crystal; symmetry; method; highest magnetic moment on any atom [μ_B]; μ_0M_s [T]; energetic preference for ferromagnetism over the lowest-lying alternative ordering [meV per magnetic atom]
GaGdLi2S4; I-42m; r2SCAN meta-GGA; 7.00; 0.00; -3